DFT results

| Compound | Space group | System | Theory | Remark | Electron affinity (EA) [eV] | measured |
|---|---|---|---|---|---|---|
| BeGeN2 | - | (110) slab, about 7 Å thick (on the ordered crystal's own axes) | mTASK | - | 2.95 | - |
| monoclinic Ba2AlSiP(010) surface | P21/m | 4.3 Å film | HSE12 | - | 1.31 | - |
| Ca2ScBiO6 | P21/c | (010) surface, 11.5 Å film | GGA-PBEsol | - | 4.82 | - |
| In3AsSSe2 | Pmn21 | (100) surface, 10.3 Å film | GGA-PBEsol | - | 4.45 | - |
| Ba2PoMnO6 | Fm-3m | (110) surface, 11.6 Å film | r²SCAN+rVV10 | not the ground state | 3.84 | - |
| K2CuNbSe4 | Fddd | (100) surface, 5.7 Å film | GGA-PBEsol | - | 3.72 | - |
| monoclinic B7N4P3 | Cm | freestanding sheet, 2 layers | PBEsol+D3 | doubtful | 3.41 | - |
| VPtSe4 | - | freestanding sheet | HSEsol | doubtful | 4.65 | - |
| tetragonal ordered Sr0.5Ca0.5O(110) surface | P4/mmm | 7.4 Å film | r²SCAN | - | 0.86 | - |
| rhombohedral SnS2 | R-3m | freestanding sheet, 1 layer | TASK | - | 4.79 | SnS2 (P-3m1): electron affinity = 4.16 eV (single crystal, 300 K, slight surface contamination, possible band bending, XPS and IPES) |
| rhombohedral Rb4BeP2(11-20) surface | R-3m | 14.4 Å film | sX-LDA | - | 2.13 | - |
| cubic TlAt(001) surface | Fm-3m | 7.0 Å film | HISS | doubtful: the k-points may have missed a band edge, or a crossing of bands | 2.72 | - |